{"formula": "clean AlN(0001)-2×2 with Al adatoms", "case": "neutral In atom on Al's site, 1.00 nm² cell", "xc": "r2SCAN+rVV10", "Hirshfeld charge of the In atom (in an adatom's place) [e]": -0.03, "Hirshfeld charge of the In atom (in the top atomic layer (a site that bears an adatom)) [e]": 0.28, "Hirshfeld charge of the In atom (in the top atomic layer (a threefold site)) [e]": 0.38, "Hirshfeld charge of the In atom (in the third atomic layer) [e]": 0.55, "Hirshfeld charge of the In atom (in the fifth atomic layer) [e]": 0.56}